First-principles data

formula & symmetry & method & E$_{f}$ [eV per atom] \\
\hline
CuIn2AsSe2 & I-4m2 & r2SCAN+rVV10 & -0.47 \\
rhombohedral intermetallic LaZrZn$_{7}$ & #166 & r²SCAN & -0.35 \\
NaMgBi & Pnma & GGA-PBE & -0.40 \\
tetragonal calcium nickel silicide (CaNi$_{2}$Si$_{2}$) & #139 & r²SCAN & -0.65 \\
trigonal LuLiGe$_{2}$O$_{6}$ & #149 & r²SCAN & -2.40 \\
CdY$_{2}$S$_{4}$ thiospinel & - & r²SCAN & -1.95 \\
rhombohedral lithium aluminum telluride (LiAlTe$_{2}$) & #160 & r2SCAN+D3 & -0.69 \\
tetragonal calcium beryllium germanide (CaBe$_{2}$Ge$_{2}$) & #129 & GGA-PBE & -0.26 \\